optB88-vdW//rev-vdW-DF2 predicts that the reaction HCOOH* → HCO* + OH* on Rh(211) precovered with 1.7 acac per nm² (1.78 nm² cell, acac: acetylacetonate) (remark: the same calculation in rev-vdW-DF2 missed its lab check on clean surfaces' barriers; the clean surface's cell may differ in width) has a TS energy shift, covered minus clean surface, gas-referenced of -0.13 eV.
r²SCAN+rVV10//rev-vdW-DF2 gives the reaction RuO(chd)* → Ru(chd)* + O* on Ru(10-15) precovered with 11.8 O per nm² (1.35 nm² cell, chd: 1,3-cyclohexadiene) (remark: the same calculation in rev-vdW-DF2 missed its lab check on clean surfaces' barriers; the layer rearranges into a higher form than its reference, and a lower one may exist; the search may have missed a lower arrangement of the layer; it binds differently on the clean surface) a TS energy shift, covered minus clean surface, gas-referenced of 2.84 eV.